Calculated properties

Crystal, Case, Functional, Remark, Harmonic wavenumber (intensity-weighted mean) [cm-1]
Au(111) with no preadsorbed species, "band of the rock of CH3 bonded to Si (mixed with the antisymmetric Si-C stretch of CH3 bonded to Si; the 2nd highest in wavenumber of 3 such; 2 modes per cell) at the reacting site after the step SiMe3(NMe2) → SiMe3* + NMe2*, lateral cell size 1.2 nm²", rev-vdW-DF2, such values missed their lab check in r2SCAN+rVV10; the real surface's full reconstruction is left out; the product may have lower forms, 728